Within r2SCAN on r2SCAN+rVV10 geometries, a surface Zn atom (bonded to 3 O, and to O of the adsorbate; 1.8 Å below the adsorbate-free surface's top heavy atom) beside intact adsorbed Mo(CO)6 on pristine surface of amorphous InGaZnO4 (coverage 0.86 per nm²) (remark: one small patch, and a learned potential made the glass) is found to have a Bader charge of Zn (ground state) of 1.30 e and a Bader charge of Zn (with the core hole, counting its charge) of 1.89 e.